Computed values

Task: estimate the HSE06-D3(BJ)//r2SCAN+rVV10 result for the reaction Al* + 3 F* + Hacac(g) → Al vacancy + AlF2(acac)(g) + HF(g) at a top Al atom (originally bonded to 2 O and 2 F) on non-crystalline Al$_2$O$_3$ with 7.2 F atoms per square nanometre (surface area of 1.11 nm² per cell) (remark: r2SCAN+rVV10 missed its lab check on which materials etch; one patch of a glass that a learned potential made; the surface is metastable, as it has a lower form).
Answer: overall reaction energy per atom removed 2.02 eV

Q: What does RPBE//r2SCAN+rVV10 give for the reaction Hf* + 4 F* + Sn(acac)2(g) → Hf vacancy + HfF3(acac)(g) + SnF(acac)(g) at a top Hf atom (originally bonded to 6 F) on a-HfF$_4$ (surface area of 1.39 nm² per cell) (remark: r2SCAN+rVV10 missed its lab check on which materials etch; one site of one small amorphous model)?
A: The overall reaction energy per atom removed is 0.19 eV.

Q: What does r2SCAN+rVV10 give for the reaction Al* + 3 F* + 3 HCl(g) → AlCl3(g) + 3 HF(g) at the added Al atom (originally bonded to 5 F) on α-AlF$_3$(01$\bar{1}$2) with one extra AlF$_3$ formula unit (surface area of 1.92 nm² per cell) (remark: this method missed its lab check on which materials etch)?
A: The overall reaction energy per atom removed is 4.18 eV.